First-principles data

Crystal  Functional  Remark  Result
BiCd/Al2O3  r2SCAN with HSE06 band edges  a learned potential made the glass; doubtful  hole Schottky barrier 4.278 eV
largely disordered LuTi on amorphous HfO2  r2SCAN  a learned potential made the glass  vacuum work function of the separated metal slab 3.201 eV; unrelaxed interfacial separation energy per unit area 4.635 J m⁻²
Ir(111)/CdF2(111) interface  r2SCAN+rVV10  this method failed a lab check: a work of adhesion's change between two substrates  interfacial cleavage energy 0.88 J m⁻²; W_ad (capped at 2γ_metal) 0.88 J m⁻²; θ_c 134 deg
Nb2Se3 on 6H-SiC(0001)  r2SCAN with HSE06 band edges  this method failed its lab check  electron Schottky barrier 0.33 eV; hole Schottky barrier 2.58 eV
SrP(10-10) covered by Si(100)  r2SCAN+rVV10  -  work of separation (WoS) 1.81 J m⁻²; shortest interatomic distance across the interface 2.26 Å; interface dipole Δ 1.87 eV
FeSi(110) covered by hexagonal BN(0001)  r2SCAN+rVV10  -  work of separation (WoS) 0.37 J m⁻²; shortest interatomic distance across the interface 3.17 Å; interface dipole Δ -0.58 eV
Ag(111)/BaSO4(100) interface  r2SCAN+rVV10 with HSE06 band edges  -  electron Schottky barrier 3.20 eV
Cr(110)/CdF2(111) interface  r2SCAN+rVV10  this method failed a lab check: a work of adhesion's change between two substrates  interfacial cleavage energy 1.58 J m⁻²; W_ad (capped at 2γ_metal) 1.58 J m⁻²; θ_c 120 deg
V3B2(100) covered by Ru2Si(100)  r2SCAN+rVV10  -  work of separation (WoS) 6.64 J m⁻²; shortest interatomic distance across the interface 2.07 Å; contact potential 0.86 eV
Li on top of Si(110)  r2SCAN  -  interfacial energy -0.50 J m⁻²
hexagonal GaN(10-10) covered by LiTa3O8(010)  r2SCAN+rVV10  -  work of separation (WoS) 2.11 J m⁻²; shortest interatomic distance across the interface 1.91 Å; interface dipole Δ 0.25 eV
Ca3PN(110) covered by Ti5Si4(101)  r2SCAN+rVV10  -  shortest interatomic distance across the interface 1.71 Å; interface dipole Δ 2.91 eV
WB2 on top of In2AsP(001)  r2SCAN with HSE06 band edges  this method failed its lab check  electron Schottky barrier -0.25 eV; hole Schottky barrier 1.00 eV
TiNi2Ga on top of ZnO(10-10)  r2SCAN  -  interfacial energy -0.09 J m⁻²
W(110)/InTaO4(010) interface  r2SCAN+rVV10  -  film–substrate separation 1.89 Å
TiGa3(112)/GeAsSe(001) contact  r2SCAN+rVV10 with HSE06 band edges  this method failed a lab check: a barrier's change between two metals on one substrate  electron Schottky barrier 0.74 eV; hole Schottky barrier 1.54 eV
Pm-3m RbCaF3(110) on F-43m BeTe(110)  r2SCAN+rVV10 with HSE06 band edges  -  valence band offset of RbCaF3 with respect to BeTe -5.89 eV; conduction band offset of RbCaF3 with respect to BeTe 0.44 eV
I-42d MgSiAs2(001) on F-43m AlAs(100), fit 2  HSE06  not checked against measurements  valence band offset of MgSiAs2 with respect to AlAs 0.27 eV; conduction band offset of MgSiAs2 with respect to AlAs 0.05 eV
ferroelectric orthorhombic ZrO2(100)/Bi2Se3(0001) heterointerface  r2SCAN+rVV10 with HSE06 band edges  -  valence band offset of ZrO2 with respect to Bi2Se3 -1.99 eV
CdSe1−xTex (x = 0.25)/MgS1−xTex (x = 0.625) heterojunction, (001) orientation, at the in-plane lattice constant of CdS0.4375Te0.5625  HSE06 + spin-orbit coupling  -  conduction band offset of MgS0.375Te0.625 with respect to CdSe0.75Te0.25 1.394 eV; valence band offset of CdSe0.75Te0.25 with respect to MgS0.375Te0.625 0.240 eV; computed E_g(CdSe0.75Te0.25) 1.176 eV; computed E_g(MgS0.375Te0.625) 2.810 eV
Au(111) on MgSiN2(100) (β-NaFeO2 structure)  r2SCAN+rVV10 with HSE06 band edges  -  electron Schottky barrier 3.75 eV
cubic GeTe(110) covered by CaCN2(01-12)  r2SCAN+rVV10  -  work of separation (WoS) 0.35 J m⁻²; shortest interatomic distance across the interface 2.17 Å; interface dipole Δ -0.79 eV
Cu(001)/brookite-structured TiO2(001) interface  r2SCAN+rVV10  this method failed a lab check: a work of adhesion's change between two substrates  interfacial cleavage energy 1.13 J m⁻²; W_ad (capped at 2γ_metal) 1.13 J m⁻²; θ_c 116 deg
IrSn2 on top of InGaAs2(110)  r2SCAN with HSE06 band edges  this method failed its lab check  electron Schottky barrier 0.16 eV; hole Schottky barrier 0.35 eV